a mean-field microkinetic model on RPBE//rev-vdW-DF2 (worse than guessing on published processes) gives AB-type thermal ALD of Rh on Rh(211) (A = Rh(C2H4)2Cp, B = HCOOH) (doses: 10 Pa for 2 s then 100 Pa for 10 s, with 5 s purges) (remark: this model missed its lab check; every site acts as a step edge in the model; the precursor already loosens a ligand as it lands; the model has no sink for the precursor's carbon, so any that stays limits growth; no growth of Rh, with solid C favoured; that may be false, as this functional puts deposition too far uphill) a net GPC (Rh, 100 °C) of 0.00 atoms/nm².